Simulation summary

r2SCAN+U run on rhombohedral GeMnNi2O6 [R3] finished: vibrational free energy (50 K) = 74 meV/atom, vibrational free energy (100 K) = 73 meV/atom, vibrational free energy (200 K) = 68 meV/atom, vibrational free energy (298 K) = 56 meV/atom, vibrational free energy (600 K) = -16 meV/atom, vibrational free energy (1000 K) = -167 meV/atom
r2SCAN+rVV10 run on triclinic C2H5CdN3O5S [P-1] finished: vibrational free energy (50 K) = 170 meV/atom, vibrational free energy (100 K) = 168 meV/atom, vibrational free energy (200 K) = 160 meV/atom, vibrational free energy (298 K) = 148 meV/atom, vibrational free energy (600 K) = 85 meV/atom, vibrational free energy (1000 K) = -39 meV/atom
r2SCAN+rVV10 run on triclinic C2H12FeN10O6 [P-1] finished: vibrational free energy (50 K) = 190 meV/atom, vibrational free energy (100 K) = 189 meV/atom, vibrational free energy (200 K) = 184 meV/atom, vibrational free energy (298 K) = 174 meV/atom, vibrational free energy (600 K) = 123 meV/atom, vibrational free energy (1000 K) = 15 meV/atom
DFT (r2SCAN) run on trigonal CrLiO4Rb [P31c] finished: vibrational free energy (50 K) = 69 meV/atom, vibrational free energy (100 K) = 66 meV/atom, vibrational free energy (200 K) = 52 meV/atom, vibrational free energy (298 K) = 31 meV/atom, vibrational free energy (600 K) = -71 meV/atom, vibrational free energy (1000 K) = -259 meV/atom